First-principles data

According to DSH, Ca2BaI6 in P-31m (at 1 GPa) has a theoretical band gap of 5.4 eV. According to MACE-MPA-0 (machine-learned potential), cubic Ta2MoOs in Fm-3m, no. 225 (on the lattice of Ta2MoFe) has a bulk modulus of 433 GPa. At the rev-vdW-DF2 level, triclinic Sc2Si4O11 in P-1, no. 2 (at 6 GPa) shows a volume of 13 Å³/atom. At the SevenNet-l3i5 (machine-learned potential) level, cubic Ti6IrPt in Pm-3, no. 200 shows a longitudinal speed of sound in a polycrystal of 5.045 km/s, a transverse speed of sound in a polycrystal of 2.104 km/s and an elastic Debye temperature of 281.4 K.